Simulation summary

HfCr6P4 (P-6m2), Sb substituting for P (6-fold site), 1 in 12 by r2SCAN meta-GGA (remark: doubtful: the cells may be in different spin or electronic states, so their differences needn't come from the stated change) => substitutional energy -1.09 eV
hexagonal CuCNS (P6_3mc, #186), Te(S), site fraction 1/8 by r2SCAN meta-GGA => substitutional energy 1.15 eV